Computed values

Q: What does PET-OMat-S (machine-learned potential) give for MoTa (Pm-3m, No. 221)?
A: The formation energy is -0.18 eV per atom.

Q: What does r2SCAN give for zinc-blende beryllium telluride (+2.4% [110] uniaxial strain)?
A: The volume is 23.0 Å³ per atom.

Task: estimate the GLLB-SC result for ordered Si0.5Ge0.5S2 (C2, No. 5) (remark: doubtful).
Answer: hole mass (harmonic mean over directions) 0.796 m_e

Task: estimate the GFN1-xTB (tight binding) result for Zr2SeS (C2/c).
Answer: density of states within about 0.4 eV of the Fermi level 3.717 states/eV per atom